Calculated properties

Q: What does PBE give for Ta2VW3 (010) [Cmmm, #65] (6.8 Å thick)?
A: The mean density of states in a window of roughly ±0.2 eV centred on E_F is 0.930 states/eV per atom.

As measured, TlI (Cmcm) has an electron affinity of 3 eV (p-type).
Task: estimate the PBE result for NaCl-type thallium(I) iodide (001) (14.2 Å thick).
Answer: electron affinity 2.87 eV

Task: estimate the LDA result for SiGe5N8 [Pm, #6] (remark: doubtful: it includes the strain energy of another functional's geometry).
Answer: enthalpy of mixing ΔH_mix from the P63/m end members Si3N4 and Ge3N4 6.278 meV per atom

Q: What does PBE+D3(BJ) give for orthorhombic copper(II) telluride?
A: The mean density of states in a window of roughly ±0.4 eV centred on E_F is 0.362 states/eV per atom.

Task: estimate the PBE result for Ga2AlSb3 [P3m1].
Answer: a-axis length 4.400 Å and c-axis lattice parameter 10.77 Å

Task: estimate the PBE result for Sn4S7O [P1, #1].
Answer: mass density 4.570 g/cm3, mean nearest-neighbour distance 2.404 Å, a-axis length 5.774 Å, unit-cell edge length b 6.221 Å, c-axis lattice parameter 7.237 Å and average distance d_avg from O to the 3 nearest atoms 2.210 Å

Q: What does PBE+D3(BJ) give for a neutral oxygen-site vacancy (VO) (site 2 of 4) in Sn2GeSiO8 [Cmm2, #35] (24-atom supercell, referenced to the pure elements) (remark: doubtful: it includes the strain energy of another functional's geometry)?
A: The formation energy is 3.79 eV.

Task: estimate the PBEsol result for HfZr (11-20) [P-6m2, #187] (6.3 Å thick).
Answer: vacuum work function 3.17 eV

Q: What does PBEsol give for a bismuth dopant on a zinc site (BiZn) in ZnCdTe2 [P-4m2, #115] (1 of 8 replaced) (remark: doubtful: it includes the strain energy of another functional's geometry)?
A: The ΔE_sub is 1.84 eV.

Task: estimate the PBE result for face-centered cubic ruthenium metal.
Answer: a-axis length 3.808 Å

Q: What does PBEsol give for Cs2PdI6 (100) [I4/mmm, #139] (4.4 Å thick)?
A: The E_vac − E_VBM is 5.66 eV.

Q: What does PBEsol+D3(BJ) give for a nitrogen dopant on a carbon site (NC) in Si4GeC3 [P-43m, #215] (1 of 12 replaced) (remark: doubtful: it includes the strain energy of another functional's geometry)?
A: The ΔE_sub is -1.45 eV.

Task: estimate the PBE result for Fe7Co5NiPt [Amm2].
Answer: average distance d_avg from Pt to the 14 nearest atoms 2.752 Å

Q: What does PBE give for a (0001) film of AuAg3 (t ≈ 7 Å, outermost Ag atoms replaced with Pt)?
A: The vacuum work function is 5.72 eV.

Q: What does LDA give for P substituting for C (site 4 of 7) in SnSi6C7 [R3m] (14.3% P) (remark: doubtful)?
A: The total spin magnetic moment of the cell is 0.000 Bohr magnetons and the maximum atom-resolved spin moment is 0.000 Bohr magnetons.

Q: What does PBEsol give for the (001) surface of open-framework Si (Si24) [Cmcm] (19.1 Å film, hydrogen-capped)?
A: The electron affinity is 3.93 eV.

Task: estimate the PBEsol result for the (100) surface of SnGe [Pmna] (8.6 Å film, hydrogen-capped).
Answer: surface energy γ relative to the bulk crystal and gas-phase H2 0.356 J m-2

Task: estimate the PBEsol result for a neutral Ti vacancy (site 2 of 2) in HfTi3O8 [Cmmm] (24-atom cell) (remark: doubtful: the moment doesn't fit the electron count, so bands are partly filled on this k-mesh).
Answer: total spin magnetic moment of the cell 3.656 Bohr magnetons and maximum atom-resolved spin moment 0.343 Bohr magnetons

Task: estimate the SCAN result for a neutral oxygen-site vacancy (VO) (4-fold site) in Hf3TiO8 [I-42m, #121] (24-atom supercell, referenced to the pure elements) (remark: doubtful: it includes the strain energy of another functional's geometry).
Answer: formation energy 6.09 eV

Task: estimate the SevenNet-0+D3(BJ) (machine-learned potential) result for SnGeSi6O16 [C2/m, #12].
Answer: bulk elastic modulus 269 GPa

Task: estimate the PBE+D3(BJ) result for a sheet of BiSbSe2Te [R3m, #160] (1L).
Answer: electron affinity 4.67 eV

Task: estimate the PBE result for an indium dopant on a zirconium site (InZr) in t-zirconium dioxide (1 of 8 replaced).
Answer: a-axis length 3.649 Å, c-axis lattice parameter 5.273 Å, ⟨d⟩ from the doped site to its 4 NNs 2.128 Å and ΔV_atom/V_atom 1.423 %

Q: What does revPBE give for a (110) film of MnGa (about 9 Å thick ({100} on the underlying cubic axes), with Pt for the outermost Ga)?
A: The vacuum work function is 4.65 eV.

Q: What does optB88-vdW give for a neutral selenium antisite on the tin site (SeSn) in SnPtS2Se2 [P3m1, #156] (24-atom supercell, referenced to the pure elements) (remark: doubtful: it includes the strain energy of another functional's geometry)?
A: The formation energy is 2.06 eV.